Simulation summary

gaseous RuH2(PF3)2, name: dihydridobis(trifluorophosphine)ruthenium by G0W0@ωB97X-D3(BJ)//ωB97X-D3(BJ) (remark: not checked against measurements) → binding energy of occupied level 13 (counted from the highest, with levels of like energy grouped) 22.5 eV, binding energy of occupied level 14 (counted from the highest, with levels of like energy grouped) 38.2 eV, binding energy of occupied level 15 (counted from the highest, with levels of like energy grouped) 39.7 eV
a-InZnO (In:Zn = 5:1), Zn atom (neighbours O at 1.90, 1.92 and 1.95 Å; H at 1.74 Å; nearest metal In at 2.84 Å; 1.74 Å from the defect) at interstitial H (charge -1; as H on metal; nearest metals Zn at 1.7 Å, In at 2.2 Å, In at 2.4 Å, Zn at 3.1 Å and In at 3.1 Å) by LAK on r2SCAN geometries (remark: such values missed their lab check; a learned potential made the glass; usually not the lowest form at this charge; includes a lasting rearrangement of the glass; the sign means little, as η is near 1) → quadrupole coupling C_Q of ⁶⁷Zn -19.6 MHz, field-gradient asymmetry η 0.97
migration of Mg atoms through the bulk copper lattice by RPBE+D4 (remark: the same calculation in r2SCAN missed its lab check) → energy of the substitutional Mg above the most stable state of Mg there 0.00 eV, energy of the pair of substitutional Mg and a vacancy on Cu sites above the most stable state of Mg there 1.54 eV
α-cristobalite SiO2(101) with 4.9 Si-CH3 per nm², etch step (*O)3Si(CH3) + HF(g) → (*O)2SiF(CH3) + *OH (HF breaking the Si-O back bond), A_cell = 1.63 nm² by HSE06-D3(BJ)//r2SCAN+rVV10 (remark: not checked against measurements) → adsorption energy before reaction (negative if bound) -0.38 eV, reaction energy (from the separated reactants to the product) 0.61 eV, reaction energy (from the separated reactants to the product, at the best site found) -0.28 eV
dissociative electron attachment to gas-phase MoO2Cl2(THF) yielding Cl⁻ and MoO2Cl(THF), thf: tetrahydrofuran by B2GP-PLYP-D3(BJ)//ωB97X-D3(BJ) (remark: not checked against measurements) → thermochemical threshold energy at 0 K 0.11 eV
GaAs in F-43m, Te on As's site at the As core of the Lomer edge dislocation, Burgers vector 1/2⟨110⟩, line along ⟨110⟩, glide plane (001), core structure: 5/7 ring, one defect per 16.0 Å of line by DFT-r2SCAN (remark: the crystal between the cell's cores is strongly sheared) → distance from Te to its nearest atom (at the core, charge +1) 2.63 Å, Löwdin charge of Te (at the core, charge +1) 0.26 e, distance of its best site from the core's centre (charge +1) 8.9 Å, excess Voronoi volume of its best site in the clean core (charge +1) 2.0 %
O on N's site with added H near the interface of Si3N4 on the polar faces of GaN, Si3N4/GaN interface 2, nitrogen-polar (000-1) orientation of the GaN, 6.0 Å into the GaN by DFT-HSE06 (remark: one site in one model; not checked against measurements) → binding energy (positive if bound) relative to a free H atom (charge +1 before and after) -0.61 eV, binding energy (positive if bound) relative to a free H atom (Fermi level at the VBM of GaN) 3.39 eV, binding energy (positive if bound) relative to a free H atom (Fermi level at mid-gap of GaN) 1.78 eV, binding energy (positive if bound) relative to a free H atom (Fermi level at the CBM of GaN) 1.33 eV
*SiCl3N(C(CH3)(NCH3))(CH3) → *Me-amd + *SiCl3 on CoSi2(110) (Co/Si-term.), Me-amd: N,N'-dimethylacetamidinate by harmonic transition-state theory on rev-vdW-DF2 (remark: this method missed its lab check on barriers; the saddle is mainly another motion than the bond's breaking) → log10 of the backward rate constant in s⁻¹ (300 °C, per site at unit coverages) -7.8, log10 of the reaction probability per collision from the gas (300 °C) -7.3
Pb2ZrTiO6 in #160, palladium-on-zirconium substitution by DFT-r2SCAN (remark: a lower state may be missing; the spin is unsure) → unpaired electrons (charge +5) 1
clean Ge(100)-p(2×2) with buckled dimers, band of the Ge-Cl stretch of Cl bonded to Ge (one mode per cell) at the reacting site after the step MoO2Cl2 → MoO2Cl* + Cl*, 1.3 nm² per periodic cell by DFT-PBEsol (remark: not checked against measurements; the product may have lower forms) → infrared intensity (per cell, field normal to the surface) 4.7 km/mol
electron-impact dissociative ionization of gaseous Pt(OH)(hfac) to neutral Pt(OH) and a rearranged hfac⁺ cation, with 2 electrons leaving, hfac: hexafluoroacetylacetonato by PBE0-D3(BJ)//ωB97X-D3(BJ) (remark: not checked against measurements) → thermochemical threshold energy at 0 K 13.64 eV
added W atom in a-LaAlO3, q = +2 e, Fermi level in mid-gap, arithmetic mean over the global-minimum sites of the cells by DFT-r2SCAN (remark: not checked against measurements; a learned potential made the glass) → solution energy (against bulk W) 2.76 eV, solution energy (against a free W atom) -5.17 eV
monoclinic (P21/c) HfO2 with Be on 3.12% of the cation sites and compensating vacancies on 1.56% of the O sites, clamped to the polar phase's (111) plane at -2% biaxial strain, in its own lowest orientation, one quasi-random Hf31BeO63 cell by DFT-r2SCAN (remark: not checked against measurements; the monoclinic phase is strongly distorted) → energy relative to the polar Pca21 film -24.7 meV per formula unit
a-InZnO (In:Zn = 1:2), O atom (bonded to 1 In and 3 Zn; 2.67 Å from the defect) at an O vacancy holding two H (charge 0; as two H on metals; the missing O was bonded to 1 In and 3 Zn; nearest metals Zn at 1.9 Å, Zn at 2.0 Å, In at 2.1 Å, Zn at 2.7 Å and Zn at 2.9 Å) by DFT-r2SCAN (remark: not checked against measurements; a learned potential made the glass; with the core hole its sign may differ) → initial-state O 1s binding-energy shift (relative to its element's mean in the defect-free film) 0.53 eV, initial-state O 1s binding-energy shift (relative to the same atom without the defect) 0.25 eV
a-InGaZnO4 (cooling rate 3 K/ps), O atom (neighbours Zn at 1.92 Å (which has 4 O), In at 2.05 Å (5 O), In at 2.13 Å (6 O); 3.24 Å from the defect) at an O vacancy holding one H (charge 0; as H on metal; the missing O was bonded to 1 In, 1 Ga and 2 Zn; nearest metals Ga at 2.0 Å, In at 2.1 Å, Zn at 2.1 Å, Ga at 2.9 Å and Zn at 3.3 Å) by LAK on r2SCAN geometries (remark: a learned potential made the glass; this form is never the stable one in HSE06) → net s spin on the atom (in its PAW sphere) 0.004 electrons, net p spin on the atom (in its PAW sphere) 0.080 electrons
ligand-exchange reaction AlHF2 + AlH3 → AlH2F + AlH2F in the gas phase by ωB97X-D3(BJ) → Al-H distance (new bond in the product) 1.58 Å, Al-H Mayer bond order (new bond in the product) 0.96, Al-F distance (new bond in the product) 1.66 Å, Al-F Mayer bond order (new bond in the product) 1.08, Hirshfeld charge on the Al in the product 0.61 e